Calculated properties

According to r2SCAN, Cs2Li3TlO4 in Ibam has a net magnetic moment μ of 0.00 μ_B/atom.

According to r2SCAN, Ba2CuSi in Pmmn has a net magnetic moment μ of 0.00 μ_B/atom.